First-principles data

When an ordered alloy with Si substituting for 1 of 8 As atoms in gallium arsenide GaAs (space group F-43m) (neutral Ga8As7Si cell of symmetry F-43m, in shear on (111) along [11-2], other stresses relaxed) is calculated with DFT-r2SCAN, the strain energy at 1.4% shear strain is 0.4 meV/atom, the strain energy at 3.5% shear strain is 2.5 meV/atom, the strain energy at 7% shear strain is 10.0 meV/atom, the strain energy at 10.5% shear strain is 22.3 meV/atom, the strain energy at 14% shear strain is 39.1 meV/atom and the strain energy at 17.5% shear strain is 60.1 meV/atom.
We ran DFT-r2SCAN on an ordered alloy with Au on 1 of 16 W sites in W (space group Im-3m) (neutral W15Au cell of symmetry Pm-3m, in tension along [100], other stresses relaxed) and found that its elastic strain energy per atom under a tensile strain of 15% is 227.7 meV/atom, its elastic strain energy per atom under a tensile strain of 16.3% is 254.9 meV/atom, its elastic strain energy per atom under a tensile strain of 17.5% is 278.2 meV/atom, its elastic strain energy per atom under a tensile strain of 18.1% is 290.2 meV/atom, its elastic strain energy per atom under a tensile strain of 18.8% is 301.9 meV/atom and its elastic strain energy per atom under a tensile strain of 20% is 322.6 meV/atom.
When the Ir-Al compound IrAl3 (space group P63/mmc) (Na3As-type structure, in tension along [2-1-10], other stresses relaxed) is calculated with DFT-r2SCAN (remark: past the first instability in r2SCAN), the elastic strain energy per atom under a tensile strain of 20% is 257.0 meV/atom, the elastic strain energy per atom under a tensile strain of 22.5% is 307.6 meV/atom, the elastic strain energy per atom under a tensile strain of 25% is 357.5 meV/atom and the elastic strain energy per atom under a tensile strain of 27.5% is 406.6 meV/atom.
When TaC (space group Fm-3m) (in tension along [110], other stresses relaxed) is calculated with DFT-r2SCAN (remark: past the first instability in r2SCAN), the elastic strain energy per atom under a tensile strain of 10% is 148.9 meV/atom, the elastic strain energy per atom under a tensile strain of 12.5% is 219.5 meV/atom, the elastic strain energy per atom under a tensile strain of 15% is 298.2 meV/atom, the elastic strain energy per atom under a tensile strain of 17.5% is 382.1 meV/atom, the elastic strain energy per atom under a tensile strain of 20% is 468.7 meV/atom and the elastic strain energy per atom under a tensile strain of 22.5% is 556.6 meV/atom.
We ran DFT-r2SCAN on the Nb-Al compound NbAl3 (space group I4/mmm) (D022 structure, in tension along [101], other stresses relaxed) and found that its elastic strain energy per atom under a tensile strain of 1% is 1.3 meV/atom, its elastic strain energy per atom under a tensile strain of 2.5% is 7.9 meV/atom, its elastic strain energy per atom under a tensile strain of 5% is 29.6 meV/atom, its elastic strain energy per atom under a tensile strain of 7.5% is 62.5 meV/atom, its elastic strain energy per atom under a tensile strain of 10% is 104.1 meV/atom and its elastic strain energy per atom under a tensile strain of 12.5% is 151.9 meV/atom.
When Ni3Si (space group Pm-3m) (L12 structure, in tension along [100], other stresses relaxed) is calculated with DFT-r2SCAN (remark: run without spin, though a magnetic state lies lower at the highest stress; past the first instability in r2SCAN), the elastic strain energy per atom under a tensile strain of 35% is 647.6 meV/atom.
We ran DFT-r2SCAN on the hafnium boride HfB2 (space group P6/mmm) (AlB2-type structure, in tension along [2-1-10], other stresses relaxed) (remark: past the first instability in r2SCAN) and found that its elastic strain energy per atom under a tensile strain of 27.5% is 741.8 meV/atom, its elastic strain energy per atom under a tensile strain of 30% is 832.1 meV/atom and its elastic strain energy per atom under a tensile strain of 32.5% is 920.3 meV/atom.
When the hafnium oxide HfO2 (space group Pca21) (polar orthorhombic structure, axes b < c < a, in tension along [010], other stresses relaxed) is calculated with DFT-r2SCAN, the elastic strain energy per atom under a tensile strain of 1% is 1.2 meV/atom, the elastic strain energy per atom under a tensile strain of 2.5% is 7.5 meV/atom, the elastic strain energy per atom under a tensile strain of 5% is 30.0 meV/atom, the elastic strain energy per atom under a tensile strain of 7.5% is 67.0 meV/atom, the elastic strain energy per atom under a tensile strain of 10% is 117.2 meV/atom and the elastic strain energy per atom under a tensile strain of 12.5% is 178.2 meV/atom.
We ran DFT-r2SCAN on the ruthenium silicide RuSi (space group Pm-3m) (in tension along [211], other stresses relaxed) (remark: past the first instability in r2SCAN) and found that its elastic strain energy per atom under a tensile strain of 22.5% is 278.3 meV/atom, its elastic strain energy per atom under a tensile strain of 25% is 317.8 meV/atom and its elastic strain energy per atom under a tensile strain of 27.5% is 356.3 meV/atom.
When MoS2 (space group P63/mmc) (2H polytype, in tension along [10-10], other stresses relaxed) is calculated with r²SCAN+rVV10, the elastic strain energy per atom under a tensile strain of 1% is 1.2 meV/atom, the elastic strain energy per atom under a tensile strain of 2.5% is 7.2 meV/atom, the elastic strain energy per atom under a tensile strain of 5% is 27.4 meV/atom, the elastic strain energy per atom under a tensile strain of 7.5% is 58.6 meV/atom, the elastic strain energy per atom under a tensile strain of 10% is 98.9 meV/atom and the elastic strain energy per atom under a tensile strain of 12.5% is 146.9 meV/atom.
We ran DFT-PBEsol on the Ni-Al compound Ni3Al (space group Pm-3m) (L12 structure, in shear on (111) along [1-10], other stresses relaxed) and found that its strain energy at 1.4% shear strain is 0.4 meV/atom, its strain energy at 3.5% shear strain is 2.7 meV/atom, its strain energy at 7% shear strain is 10.3 meV/atom, its strain energy at 10.5% shear strain is 21.3 meV/atom, its strain energy at 14% shear strain is 33.8 meV/atom and its strain energy at 16.2% shear strain is 41.5 meV/atom.
We ran DFT-r2SCAN on GeTe (space group R3m) (polar rhombohedral structure, in uniaxial strain normal to (10-10), lateral lattice held) and found that its elastic strain energy per atom under a tensile strain of 4.5% is 10.6 meV/atom and its elastic strain energy per atom under a tensile strain of 6% is 14.0 meV/atom.